Computed values

[SevenNet-0 (machine-learned potential)] CaFI (space group P63/mmc), (11-20) surface, 11.0 Å film: surface energy = 0.1 J/m²
[DFT-PBE] CdMgZnO₃ (space group Cm, No. 8): energy of formation = -1.7 eV per atom